Calculated properties

clean Ir(111), ordered monolayer of the carboxylic acid C13H23F3O2 (R-COOH → RCOO* + ½ H2, R = 12,12,12-trifluorododecyl), 3.14 molecules per nm², 1 per cell
functional: rev-vdW-DF2
remark: not checked against measurements; a thicker slab probably binds a little more strongly
monolayer formation energy per molecule from the uncoated substrate and the vapor (negative values favorable): -1.72 eV
reaction energy per unit area relative to the uncoated surface and gas-phase molecules (negative = favorable): -5.4 eV/nm²

diffusion of the O self-interstitial along the (-101) twin boundary in monoclinic HfO2, charge -2
functional: GGA-PBEsol
remark: the same calculation in r2SCAN missed its lab check; no finite-size charge correction; may depend on the cell's width
migration energy barrier in the [010] direction: 1.61 eV
lowest activation energy for migration along the boundary minus that in the bulk: 0.87 eV

clean Ru(10-10), ordered monolayer of the carboxylic acid C5H10O2 (R-COOH → RCOO* + ½ H2, R = butyl), 3.49 molecules per nm², 2 per cell
functional: optB88-vdW on rev-vdW-DF2 geometries
remark: this kind of calculation missed its lab check; such changes were mostly too negative; noisy by about 0.05 eV
work function shift ΔΦ on coating: -1.25 eV

non-crystalline Ga<sub>2</sub>O<sub>3</sub>, Ga atom (bonded to 5 O at 1.88 to 2.02 Å), defect-free, quenched sample 6
functional: HSE06 on r2SCAN geometries
remark: such values missed their lab check; a learned potential made the glass; the sign means little, as η is near 1
⁷¹Ga quadrupolar coupling constant C_Q: -12.4 MHz

cleavage of the Si-N bond in SiH<sub>3</sub>-NHSiH<sub>3</sub> (a model cluster for hydrogen-rich silicon nitride or polysilazane) by aqueous H<sub>3</sub>PO<sub>4</sub>, 3 further explicit waters, etchant at 1 mol/L, associative path
functional: ωB97M-V/SMD//B3LYP-D4
remark: this method missed its lab check; rough, as its top isn't a saddle; ωB97M-V's Si-N barriers are far below those from measured etch rates
gas-phase electronic contribution to ΔG‡ at 25 °C: -31.2 kJ mol⁻¹
implicit solvation contribution to the free energy barrier at 25 °C: 10.4 kJ mol⁻¹
zero-point energy contribution to the Gibbs free energy of activation at 25 °C: 17.1 kJ mol⁻¹
ΔH<sub>therm</sub> contribution to ΔG‡(25 °C): -4.5 kJ mol⁻¹
−TΔS‡ at 25 °C: 62.2 kJ mol⁻¹

zircon-type HfSiO<sub>4</sub>, (P<sub>Si</sub> + N<sub>O</sub>) complex, charge 0, atom: N with 1 P at 1.55 Å and 2 Hf at 2.11 to 2.21 Å, part of the defect
functional: HSE06 ΔSCF on r2SCAN geometries
remark: such values missed their lab check
N 1s core-level shift with respect to N_O in the -1 charge state: 1.34 eV

the reaction SiHCl3* → SiCl3* + H* on Ni/Si-terminated NiSi(111) precovered with 8.6 CO per nm², 1.16 nm² cell
functional: harmonic transition-state theory on optB88-vdW//rev-vdW-DF2
remark: the same calculation in rev-vdW-DF2 missed its lab check on clean surfaces' barriers; the surface itself rearranges; may be too fast, as any rise to the separated fragments isn't counted
log₁₀ of the forward rate constant k<sub>f</sub> (s⁻¹) at 200 °C: -9.4
log₁₀ of the forward rate constant k<sub>f</sub> (s⁻¹) at 300 °C: -5.7
log₁₀ of the forward rate constant k<sub>f</sub> (s⁻¹) at 400 °C: -3.2
base-10 logarithm of the reaction probability per incident gas molecule at 300 °C, if not blocked by the layer: -17.5

the reaction Cu(hfac)(vtms)(g) + 8 O3(g) + 5/2 H2(g) → Cu(s) + vtms(g) + 5 CO2(g) + 8 O2(g) + 6 HF(g), hfac: hexafluoroacetylacetonate, vtms: vinyltrimethylsilane, SiC5H12
functional: rev-vdW-DF2
remark: this method missed its lab check, putting depositions too far uphill
reaction energy from total electronic energies: -29.77 eV
reaction free energy at 200 °C with each gas at 1 bar: -35.69 eV
reaction free energy at 300 °C with each gas at 1 bar: -36.98 eV
reaction free energy at 400 °C with each gas at 1 bar: -38.25 eV

amorphous phase of In-Ga-Zn-O with 1:4:1 cation stoichiometry, Ga atom (bonded to 4 O; 3.84 Å from the defect) at an O vacancy holding two H (charge +2; as one H on metal and a hydroxyl; the missing O was bonded to 1 In, 1 Ga and 1 Zn; nearest metals Ga at 2.0 Å, In at 2.2 Å, Zn at 2.2 Å, Ga at 3.2 Å and Ga at 3.8 Å)
functional: HSE06 on r2SCAN geometries
remark: such values missed their lab check; a learned potential made the glass
⁷¹Ga quadrupolar coupling constant C_Q: 10.1 MHz

WNi4 (I4/m), (100) top surface, current along [001], single crystal with fully diffuse surfaces
functional: r2SCAN + a Boltzmann size-effect model
remark: not checked against measurements; its bulk resistivity comes from a calculation that missed its lab check
resistivity at 295 K for a film thickness of 5 nm: 25.9 uOhm cm
resistivity at 295 K for a film thickness of 10 nm: 22.0 uOhm cm
resistivity at 295 K for a film thickness of 20 nm: 20.0 uOhm cm

the aqueous cleavage of the Si-Ge bond of SiF3-Ge(GeH3)3 (a cluster model of SiGe) by OH⁻, 3 further explicit waters, etchant at 1 mol/L, associative path
functional: r2SCAN-D4/SMD//B3LYP-D4
remark: this method missed its lab check; the change with temperature is unreliable; rough, as its top isn't a saddle; ωB97M-V's barriers for Ge and SiGe are far above those from measured etch rates
log10 k (Eyring, per bond, k in s⁻¹, 80 °C, 1 M etchant): 6.0

diamond(111), with one H on each top C atom, after replacing 4.6 H per nm² by Cl, reaction H(surface) + 1/2 Cl2(g) → Cl(surface) + 1/2 H2(g), 0.88 nm² cell
functional: RPBE//r2SCAN+rVV10
remark: r2SCAN+rVV10 missed its lab check on metals
average ΔE of reaction over the coverage range from zero to the present coverage: 0.14 eV